crystal & space group & system & functional & remark & smallest B-As bond distance at the B core [Å] & longest B–As bond length in the B dislocation core [Å] & shortest B-B bond length at the B core [Å] & d$_{max}$(B–B) at the B core [Å] \\
\hline
BAs & F-43m & Frank partial of vacancy type, Burgers vector 1/3⟨111⟩, line along ⟨110⟩, fault plane (111), lowest core structure found, dipole array with cores 14 Å apart & r²SCAN & not checked against measurements & 1.97 & 2.24 & 1.70 & 1.84 \\